Computed values

| compound | symmetry | system | theory | volume [A^3/atom] |
|---|---|---|---|---|
| MgHgZn₂TeSe₃ | Cm | Cm ordered phase, 50% dissimilar pairs | PET-OMAD-S+D3(BJ) (machine-learned potential) | 25.3 |